Compound  System  Method  Remark  ¹¹⁵In NMR quadrupolar coupling parameter C_Q [MHz]  Asymmetry parameter η of the electric field gradient tensor
amorphous InGaZnO4 (cooled at 3 K/ps)  In atom (bonded to 6 O; 2.85 Å from the defect) at interstitial H (charge +1; as a hydroxyl; nearest metals Ga at 2.3 Å, In at 2.5 Å, In at 2.8 Å, In at 3.1 Å and Zn at 3.2 Å)  r2SCAN  such values missed their lab check, which had only other elements; a learned potential made the glass  184  0.73